DFT results

We ran HSE on a Sc interstitial defect in elemental silicon-I (charge +2, spin 1/2, about C3v symmetry, nucleus: Si with 4 Si at 2.35 to 2.36 Å, 4.55 Å from the atom with the most spin, mean of 3 alike) (remark: rough, as it's sensitive to the k-mesh; the isotropic part lacks core polarization) and found that its principal ²⁹Si hyperfine value (smallest in size) is -9.52 MHz, its principal ²⁹Si hyperfine value (middle in size) is -9.62 MHz and its principal ²⁹Si hyperfine value (largest in size) is -10.6 MHz.